Computed values

NiBi2 [C2/m] (at 0.5 GPa) was studied in r2SCAN (remark: without LO-TO splitting), where its highest zone-center phonon equals 212 cm⁻¹. CaPbTe2 [P4/mmm] was studied in PET-MAD-S 1.6 (machine-learned potential) (remark: without LO-TO splitting), where its highest zone-center phonon equals 146 cm⁻¹. HgZnSe2 [P-4m2] (at 4.5 GPa) was studied in PBEsol (remark: without LO-TO splitting), where its highest zone-center phonon equals 236 cm⁻¹. Within r2SCAN, InGaScP3 [P63mc] (remark: without LO-TO splitting) is found to have a highest zone-center phonon of 389 cm⁻¹. NaLaVO4 [P4/nmm] (-2.25% uniaxial strain along [001]) was studied in SevenNet-0 (machine-learned potential) (remark: not the ground state; without LO-TO splitting), where its highest zone-center phonon equals 883 cm⁻¹. Within MACE-MPA-0 (machine-learned potential), B3N2As [P3m1] (remark: without LO-TO splitting) is found to have a highest zone-center phonon of 1072 cm⁻¹. FeRhCoSi [F-43m] (-2% uniaxial strain along [001]) was studied in r2SCAN (remark: without LO-TO splitting), where its highest zone-center phonon equals 300 cm⁻¹. Within r2SCAN, MgZn2Se3 [Imm2] (remark: without LO-TO splitting) is found to have a highest zone-center phonon of 296 cm⁻¹. Within PBEsol, Mo2RuCu [Cmmm] (remark: without LO-TO splitting) is found to have a highest zone-center phonon of 247 cm⁻¹. CsAuHgTe2 [Cmme] was studied in MACE-MPA-0 (machine-learned potential) (remark: without LO-TO splitting), where its highest zone-center phonon equals 186 cm⁻¹. Within MACE-MPA-0 (machine-learned potential), Hf2IrAg [P4/mmm] (remark: without LO-TO splitting) is found to have a highest zone-center phonon of 157 cm⁻¹. IrCu2Al4 [Cmmm] was studied in PET-OMat-S (machine-learned potential) (remark: without LO-TO splitting), where its highest zone-center phonon equals 383 cm⁻¹. Within HSE06, Y5InN6 [P2/m] (+1.6% biaxial strain in the (010) plane) (remark: without LO-TO splitting) is found to have a highest zone-center phonon of 577 cm⁻¹. AlRh2NiC [P4/mmm] was studied in PBEsol (remark: without LO-TO splitting), where its highest zone-center phonon equals 598 cm⁻¹. LaAuOS [Cmme] was studied in MACE-MPA-0 (machine-learned potential) (remark: without LO-TO splitting), where its highest zone-center phonon equals 436 cm⁻¹. Within PET-OMat-S (machine-learned potential), Sc2Cu3Ga [R-3m] (remark: without LO-TO splitting) is found to have a highest zone-center phonon of 271 cm⁻¹.